DFT results

Calculations on Al₃Rh [Pmmn, #59] with HSE06 (remark: doubtful: it includes the strain energy of another functional's geometry) yield an energy relative to the P63/mmc structure of 93.33 meV/atom.

Calculations on ScSe [F4̄3m, #216] with HSE06 (remark: doubtful: it includes the strain energy of another functional's geometry) yield an energy relative to the P63/mmc structure of 361.8 meV/atom.

Calculations on SnAu [Pm3̄m, #221] with RPA@r2SCAN yield an energy relative to the P63/mmc structure of 129.7 meV/atom.